Simulation summary

[DFT-LDA] Sc3InN4 (space group I4/mmm), neutral In vacancy (V_In), pure-element reservoirs, 32-atom supercell (remark: doubtful: it includes the strain energy of another functional's geometry): formation energy = 4.96 eV
[DFT (PBE)] NaYBi (space group I4/mmm), (001) surface, 8.3 Å thick layer: work function Φ = 3.10 eV
[DFT (PBE)] Sn2Ge3Si7 (space group P3m1), P-on-Si substitution (P_Si) (site 5 of 7), 1/21 substitution: DOS near EF (about ±0.4 eV) = 0.154 states/eV per atom
[DFT (PBEsol)] In5GaTe4Se2, 2D slab: ⟨dNN⟩ = 2.680 Å, distance between the outermost atomic planes = 5.706 Å, lattice parameter a = 4.157 Å, length of lattice vector b = 21.48 Å, mean Se–neighbor distance (3 nearest neighbors) = 2.631 Å, mean Te–neighbor distance (3 nearest neighbors) = 2.802 Å
[MACE-MPA-0 (machine-learned potential)] Mg2SiGeO6 (space group Cm), neutral O self-interstitial (O_i), pure-element reservoirs, 30-atom supercell: formation energy = 0.91 eV
[HSE06@PBE] SnGe2Se2Te (space group P3m1), (11-20) surface, 6.2 Å thick layer: calculated energy gap = 1.00 eV
[DFT (PBEsol)] PbSiCTe, neutral Pb vacancy (V_Pb) in a sheet, pure-element reservoirs, 36-atom supercell: formation energy = 3.27 eV
[r²SCAN+rVV10] BaSr2Ti3O9 (space group P-3m1), Ru-on-Ti substitution (Ru_Ti) (site 2 of 2), 1/6 substitution (remark: doubtful): total magnetic moment per cell = 2 μB, largest single-site spin moment (m_max) = 1.115 μB
[r2SCAN meta-GGA] SiGe4C7 (space group Cm): mean Si–neighbor distance (3 nearest neighbors) = 2.542 Å, mean Ge–neighbor distance (3 nearest neighbors) = 1.990 Å
[PBE0@PBE] Li2Pd4BiAsO8 (space group P4mm): calculated energy gap = 2.47 eV
[DFT (PBE)] orthorhombic nickel germanide, (001) surface, 5.7 Å thick layer: DOS near EF (about ±0.2 eV) = 0.555 states/eV per atom
[HSE06 hybrid DFT] HfSSe, sheet (remark: doubtful): E_vac − E_VBM = 6.39 eV
[DFT (PBEsol)] wurtzite cadmium telluride (space group P63mc), neutral Cu interstitial (Cu_i), in the tellurium-rich limit, using a cell of 36 atoms (remark: doubtful): formation energy = 1.72 eV
[PBE+D3(BJ)] CdHgTe2 (space group R3m), (11-20) surface, 4.6 Å film: surface energy γ = 0.36 J m-2
[r²SCAN+D3(BJ)] Hf3TiS8 (space group P2/m), neutral Hf vacancy (site 3 of 3), 24-atom cell, from the pure elements (remark: doubtful): formation energy = 9.94 eV
[PBE+D3(BJ)] Al4AsSb3 (space group R3m), (11-20) surface, 10.7 Å thick layer (remark: doubtful: it includes the strain energy of another functional's geometry): surface energy γ = 0.74 J m-2
[DFT (PBE)] cassiterite (tin dioxide), (001) surface, 4.9 Å thick layer: E_vac − E_VBM = 6.23 eV; vs experiment: SnO2 (P42/mnm): ionisation energy = 8.6 eV
[rigid-ion Morse (force field)] MgO (space group Fm-3m), (001) surface, 8.4 Å film: surface energy γ = 1.11 J m-2; vs experiment: surface energy = 1.15 J/m² (rock-salt, (001) face)
[DFT (PBEsol)] Ga3AlO6 (space group Cm): ΔHf = -2.24 eV atom⁻¹
[PET-OMat-S (machine-learned potential)] Sc5AlN6 (space group P31m), (10-10) surface, 5.4 Å thick layer: surface energy γ = 1.39 J m-2
[DFT (PBE)] Mg4ZnO5 (space group C2/m), As substituting for O (next to 5 Mg and 1 Zn), 1 in 15: total magnetic moment per cell = 1 μB, largest single-site spin moment (m_max) = 0.673 μB
[PW91] InGa2Al3As6 (space group Cm) (remark: doubtful: it includes the strain energy of another functional's geometry): ΔHf = -0.41 eV atom⁻¹
[HSEsol] RbAgHfTe3 (space group P21/m), (010) surface, 8.3 Å thick layer: CBM depth below vacuum = 3.35 eV
[DFT (PBEsol)] Li2ClBr (space group P3m1), neutral Li vacancy (V_Li) (next to 1 Br and 3 Cl), supercell of 36 atoms (remark: doubtful: the moment doesn't fit the electron count, so bands are partly filled on this k-mesh): calculated maximum bandgap in the neighbourhood of the Fermi energy = 5.184 eV, calculated HOMO-LUMO gap = 0.000 eV